Calculated properties

amorphous InGaZnO4 (cooled at 3 K/ps), Zn atom (neighbours O at 1.85, 1.94, 2.06 and 2.08 Å; nearest metal In at 2.98 Å), defect-free, quenched sample 7 by HSE06 ΔSCF on r2SCAN geometries (remark: not checked against measurements; a learned potential made the glass) -> ΔBE(Zn 2p) relative to the Zn mean in the defect-free film 0.34 eV